First-principles data

PET-OMat-S (machine-learned potential) run on Ga4Al2N3P3 in P3m1 finished: C44 = 50.33 GPa
PBE run on SnZrHfSe6 in No. 156, Br at the Se position (site 1 of 6), 1 in 24 (remark: doubtful: it includes the strain energy of another functional's geometry) finished: substitution energy = -0.46 eV
PBE run on In5Ta6 in No. 194, neutral In vacancy (next to 9 Ta), 44-atom cell finished: average DOS within approximately ±0.4 eV of the Fermi level = 0.620 states/eV per atom
PBEsol run on In3As2Sb in P3m1, (11-20) surface, 4.4 Å film finished: calculated bandgap = 1.33 eV
PBEsol run on MgCdSSe in R3m, As substituting for S, 1 in 7 finished: calculated largest spacing between adjacent energy levels near the Fermi level = 0.984 eV, calculated occupied-unoccupied gap = 0.142 eV
PBEsol run on Sn2Si3Ge5 in C2 finished: unit-cell edge length a = 12.82 Å, b = 5.764 Å, lattice parameter c = 9.071 Å
PBE0@PBE run on (010)-oriented NbYO4 surface in No. 13, 10.8 Å film finished: CBM depth below vacuum = 2.72 eV
PET-OMat-S (machine-learned potential) run on (110)-oriented CoSi2 surface in No. 123, 5.7 Å film finished: surface formation energy = 1.10 J m⁻²
PBEsol run on TiHf2C3 in No. 164 finished: mean atomic volume = 11.5 Å3/atom
HSE03 run on C, substitutional B in a sheet, 5.56% B (remark: doubtful: the k-mesh, or the interpolation on it, may be too coarse) finished: total spin magnetic moment of the cell = 0.000 μB, max. atomic spin moment m_s = 0.000 μB
HSE03 run on HgKAs in No. 194, Sn at the As position, 5.56% Sn (remark: doubtful) finished: total spin magnetic moment of the cell = 1 μB
r2SCAN run on Zn2Hg2CdTe5 in No. 44 finished: mean atomic volume = 32.6 Å3/atom
HSE06 run on MoWSSe3 in No. 156 finished: calculated largest spacing between adjacent energy levels near the Fermi level = 1.207 eV, calculated occupied-unoccupied gap = 1.207 eV
r2SCAN+rVV10 run on (100)-oriented Cu3Ni2 surface in No. 12, 3.6 Å film (remark: doubtful: it includes the strain energy of another functional's geometry) finished: surface formation energy = 2.30 J m⁻²
PBE run on BP in I-4m2, S substituting for P, under +1.6% of biaxial strain in the (001) plane, 1 in 16 finished: substitution energy = 1.80 eV
PBE run on (110)-oriented HgRu2Si surface in No. 123, 4.1 Å film (remark: doubtful: it includes the strain energy of another functional's geometry) finished: surface formation energy = 1.55 J m⁻²